Simulation summary

r2SCAN-L predicts that TiCrIrZn (space group F-43m) (-1% uniaxial strain along [001]) has a magnetization M of 0.75 μB/atom.
SOGGA predicts that Ti2Ta2CoAl7 (space group Imm2) has a magnetization M of 0.05 μB/atom.
HSE06 predicts that Co4Ni4N (space group I4/mmm) (+2.4% uniaxial strain parallel to [001]) has a magnetization M of 1.21 μB/atom.
PBEsol gives Ni7Ge (space group P-6m2) a magnetization M of 0.30 μB/atom.
HISS gives Sc2Co9Ga (space group P4/mmm) a magnetization M of 1.17 μB/atom.
PBEsol+SOC predicts that TiCo (space group Pm-3m) (-2% biaxial strain in the (110) plane) has a magnetization M of 0.30 μB/atom.
MN15-L predicts that TiFe3Al2 (space group P4/mmm) (-1.2% biaxial strain in the (001) plane) (remark: doubtful) has a magnetization M of 0.79 μB/atom.
PBEsol+SOC gives Ba3Ce4O9 (space group R3) a magnetization M of 0.24 μB/atom.
LDA gives Bi2RuFeO6 (space group P4/mmm) (under an applied pressure of 20 GPa) a magnetization M of 0.44 μB/atom.
vdW-DF2 predicts that AlVO3 (space group C2/m) (up-up-down magnetic order) has a magnetization M of 0.13 μB/atom.
r2SCAN gives CrInTe4 (space group P2/m) (-4.5% uniaxial strain along [010], other dimensions held) a magnetization M of 0.00 μB/atom.
PBEsol predicts that Na2VS2F (space group C2/m) (shear strain of +1.12% between the [010] and [100] directions) has a magnetization M of 0.00 μB/atom.